Formula; Space group; Functional; Largest spin moment on one atom [μB]
Rb2Mn3GeF12; #166; PBE+U; 4.670
Rb3Mg2NiF9; #194; r2SCAN; 1.780